crystal & space group & theory & largest atomic spin magnetic moment [μB] \\
\hline
NiNbO4 & P2/c & r2SCAN+rVV10 & 0.890 \\